First-principles data

Formula & Space group & Case & Functional & Remark & Heat of formation [eV/atom] & measured \\
\hline
Fe13Sn3 & Pm-3m & - & WC & doubtful: it includes the strain energy of another functional's geometry & 0.05 & - \\
CN2Nb2Ti & P3m1 & - & GGA-PBEsol & - & -1.22 & - \\
Mg2S3SeZn2 & P1 & 67% unlike-species pairs, P1 ordering & GGA-PBE & doubtful: it relaxed to a cell whose proportions differ from the given one's by over 8% & -1.07 & - \\
Ga2LaO6Y & P4/mmm & - & GGA-PBE & - & -2.52 & - \\
CNb & P63mc & - & BLYP & doubtful: it includes the strain energy of another functional's geometry & -0.23 & CNb (fcc, Fm-3m): formation enthalpy = -140.6 kJ/mol (298 K) \\
AgCuLiSe2 & C2/m & - & GGA-PBEsol & - & -0.20 & - \\
Ba3CoGe5O14 & P321 & - & PBE+U & - & -2.45 & - \\
CaO3Zr & R-3 & - & GGA-PBE & - & -3.32 & CaO3Zr (Pnma): formation enthalpy = -1765.2 kJ/mol, or -3.6591 eV/atom (298 K) \\
GaN6Sc2Y3 & Cm & - & optB88-vdW & - & -1.72 & - \\
Co2GeIr2Si3 & Pm & - & GGA-PBEsol & - & -0.60 & - \\
Co2FePd & P4mm & - & PET-OMat-S (machine-learned potential) & - & 0.01 & - \\
C2N2Nb3V & P3m1 & - & GGA-PBE & doubtful: it includes the strain energy of another functional's geometry & -0.66 & - \\